Simulation summary

With GGA-PBEsol, we obtain for v_{Cl} (q = 0) in rorisite (CaFCl) (No. 129) ((001) biaxial strain ε = +1.2%, 24-atom cell, relative to the pure elements) a formation energy of 4.46 eV.

With GGA-PBEsol, we obtain for H_{i} (q = 0) in Y10Sn3As3 (No. 189) (32-atom host supercell, chemical potentials taken from the elemental phases) a formation energy of -0.82 eV.